{"formula": "Ge(110) with one H on each top Ge atom", "case": "etch step (*Ge)(*GeH)GeI2 + I(g) → (*Ge)GeI3 + *GeH• (I• breaking the Ge-Ge chain bond; once the site has reacted with 1 HI), periodic surface cell, 1.36 nm² in area", "xc": "r²SCAN+rVV10", "remark": "other bonds change too; without the halogen atom's spin-orbit coupling", "zero-point energy correction to the reaction energy, from separated reactants to product [eV]": -0.04}